Calculated properties

1. rhodium, point defect Si_Rh, on 1 of 27 sublattice sites: PBEsol energy of substitution -1.51 eV
2. Y2Co4GaGe3 in C222, point defect Al_Ge (4-fold site), on 1 of 9 sublattice sites: LDA (remark: doubtful: it includes the strain energy of another functional's geometry) energy of substitution 0.14 eV
3. RbCuC2 in P42/mmc, point defect Sr_Rb, on 1 of 8 sublattice sites: N12 (remark: doubtful: it includes the strain energy of another functional's geometry) energy of substitution -0.05 eV
4. AgCu4Bi in F-43m, point defect Pd_Cu, on 1 of 16 sublattice sites: PBEsol energy of substitution -0.43 eV
5. Ba3NiO4 in R-3c, point defect Na_Ba, on 1 of 12 sublattice sites: r²SCAN energy of substitution 3.22 eV
6. La2Zr2GeO9 in C2/m, point defect P_O (site 3 of 7), on 1 of 18 sublattice sites: MACE-MPA-0 (machine-learned potential) energy of substitution 5.74 eV
7. La2AuAl7 in P4mm, point defect Pb_Al (site 2 of 5), on 1 of 28 sublattice sites: LDA (remark: doubtful: it includes the strain energy of another functional's geometry) energy of substitution 1.03 eV
8. SnGeSi10 in Pmm2, P substituting for Si (site 8 of 10), 1 in 20: rSCAN (remark: doubtful: it includes the strain energy of another functional's geometry) energy of substitution 0.17 eV
9. Hf4Co7Ge6 in Im-3m, point defect Ti_Hf, on 1 of 8 sublattice sites: PBEsol energy of substitution 0.35 eV
10. Zr6NO in R-3, S substituting for N, 1 in 4: r²SCAN+SOC energy of substitution 0.87 eV
11. Sr3Pd4Bi2Sb2 in P-3m1, point defect Pb_Bi, on 1 of 8 sublattice sites: r²SCAN energy of substitution -0.09 eV
12. TiNiAl5 in P4/mmm, Zn substituting for Ni, 1 in 4: HSE06 (remark: doubtful) energy of substitution 2.94 eV